Calculated properties

The reaction O-H* + Ru(EtCp)2 → O-Ru(EtCp)* + EtCpH (Ru(EtCp)2 = bis(ethylcyclopentadienyl)ruthenium) at a full inhibitor layer of butyl(dimethylamino)dimethylsilane (bound by SiMe2(nBu)(NMe2) + H* → SiC6H15* + C2H7N; 2.1 per nm²) on a-SiO2 with a surface OH coverage of 4.1 per nm² (1.45 nm² surface unit cell) was studied in r²SCAN+rVV10 (remark: not checked against measurements; an unconfirmed saddle; one patch of a glass that a learned potential made; the slab has a lower form), where its E_TS relative to the separated reactants equals 1.85 eV and its activation energy from the adsorbed state equals 2.58 eV.